Simulation summary

NaHg7 (Fm-3m) was studied in r2SCAN meta-GGA, where its density equals 11.46 g/cm³, its energy above competing phases equals 14 meV/atom, its cohesive energy equals 0.64 eV/atom and its states at Fermi level equals 0.22 per eV per atom.
BeSiAsP (Cc) was studied in r2SCAN+rVV10, where its density equals 3.36 g/cm³, its energy above competing phases equals 3 meV/atom and its cohesive energy equals 4.20 eV/atom.